With PBEsol, we obtain for monoclinic Fe2Te3Se (Pm, monoclinic) a N(E) within ~0.4 eV of E_F of 0.303 states/eV per atom and a mixing energy relative to FeTe2 and FeSe2 in the Pnnm structure of 30.92 meV/atom.

Calculations on orthorhombic Pb3MgAg4Pt4 (Pmm2, orthorhombic) with LAK yield a N(E) within ~0.4 eV of E_F of 0.454 states/eV per atom.

Calculations on anti-Th3P4-type La4Sb3 with WC yield a N(E) within ~0.4 eV of E_F of 0.890 states/eV per atom.

Calculations on a neutral Ti vacancy in HfTiN2 (P4/mmm) (32-atom cell) with BLYP yield a N(E) within ~0.4 eV of E_F of 0.395 states/eV per atom.

Calculations on Bi substituting for W (site 1 of 7) in TaW7N8 (Pm) (1 in 14) with r2SCAN+D3(BJ)-ATM yield a N(E) within ~0.4 eV of E_F of 0.312 states/eV per atom.

Calculations on B20 NiSi with PBEsol yield a N(E) within ~0.4 eV of E_F of 0.355 states/eV per atom.

Calculations on a neutral Mg vacancy (3-fold site) in Mg2Sn2As3 (R3m) (28-atom cell) with PBEsol yield a N(E) within ~0.4 eV of E_F of 0.373 states/eV per atom.

With PBE, we obtain for a neutral interstitial O atom in cubic AgZr3 (Pm-3m, cubic) (32-atom cell) a N(E) within ~0.4 eV of E_F of 1.141 states/eV per atom.

Calculations on NbCo2 (Fd-3m) with PBE yield a N(E) within ~0.4 eV of E_F of 1.504 states/eV per atom.

With PBEsol, we obtain for a neutral Ge self-interstitial in trigonal PbGe7 (P3m1, trigonal) (32-atom cell) a N(E) within ~0.4 eV of E_F of 0.206 states/eV per atom.

Calculations on Au at the Cu position in cubic CdCu2Zr (Fm-3m, cubic) (1 in 16) with PBE yield a N(E) within ~0.4 eV of E_F of 0.405 states/eV per atom.

Calculations on monoclinic Ti3ZrSi3Ge (Pm, monoclinic) (under +2.4% of biaxial strain in the (001) plane (on the ordered crystal's own axes)) with revPBE yield a N(E) within ~0.4 eV of E_F of 0.452 states/eV per atom.